Calculated properties

According to PBE0+SOC, RbBaF3 in R3c has an elastic constant C33 of 32.40 GPa, an elastic constant C44 of 14.39 GPa, a Poisson's ratio (Hill average) of 0.327, a longitudinal speed of sound in a polycrystal of 3.464 km/s, a transverse speed of sound in a polycrystal of 1.757 km/s and an elastic Debye temperature of 203.6 K.
According to r2SCAN+rVV10, NbWTe4 in Cm, monoclinic (remark: without LO-TO splitting) has a top optical phonon of 257 cm⁻¹.
According to PBEsol on HSE06 bands+SOC, ScGaN2 in R-3m (at 2.5 GPa) has an electron mobility at 300 K (mean over directions) of 275.3 cm²/(V s), an electron mobility at 300 K (in the basal plane) of 267.8 cm²/(V s), an electron mobility at 300 K (along c) of 290.3 cm²/(V s), a hole mobility at 300 K (mean over directions) of 114.2 cm²/(V s), a hole mobility at 300 K (in the basal plane) of 48.84 cm²/(V s) and a hole mobility at 300 K (along c) of 244.9 cm²/(V s).
At the PBEsol level, Ba3TaNbO8 in R3m, rhombohedral shows a mean electron mass of 0.43 electron masses.
At the r2SCAN+D3(BJ) level, HfZr2S2Se4 in P3m1, trigonal (remark: without LO-TO splitting) shows a top optical phonon of 323 cm⁻¹.
At the r²SCAN level, PtMn in P4/mmm, tetragonal (+2.25% biaxial strain parallel to (110), zero out-of-plane strain) shows a mean distance to the nearest neighbour of 2.745 Å, a shortest distance from Pt to its first shell of neighbours of 2.745 Å and a longest distance from Pt to its first shell of neighbours of 2.872 Å.
At the PBEsol+U level, H4CrO2Br2 in C2/m shows a largest spin moment on one atom of 3.833 μB.
At the CAM-B3LYP level, GaAlN2 in R-3m, rhombohedral (at 6 GPa) shows a theoretical band gap of 7.00 eV.
According to PBEsol, ZrHfNiSi3 in Amm2, orthorhombic has a bulk modulus of 135 GPa.
According to SevenNet-0 (machine-learned potential), LaNb2Ru3 in P4/mmm, tetragonal (remark: without LO-TO splitting) has a top optical phonon of 198 cm⁻¹.
At the HISS level, MgPtZn in Amm2 shows a theoretical band gap of 0.00 eV.
According to HSEsol, HfSb2 in I4/mcm, tetragonal (remark: without LO-TO splitting) has a top optical phonon of 213 cm⁻¹.
According to r²SCAN, TlBiS2 in R-3m, rhombohedral has a lattice constant a of 4.121 Å, a lattice constant c of 22.27 Å, a density of 7.263 g/cm³, a mean distance to the nearest neighbour of 2.937 Å, a shortest distance from Tl to its first shell of neighbours of 3.205 Å and a longest distance from Tl to its first shell of neighbours of 3.205 Å. When it is measured, a = 4.15 Å (rhombohedral).
At the PET-OMat-S (machine-learned potential) level, ZrZnCoAl in F-43m, cubic shows a volume of 15.0 Å³ per atom.
At the HSE06 level, Nb2PtAu in P4/mmm shows a bulk modulus of 223 GPa.
According to HSE06, MgCd3S2Se2 in R3m, rhombohedral (at 6 GPa) has a theoretical smallest direct gap of 1.979 eV.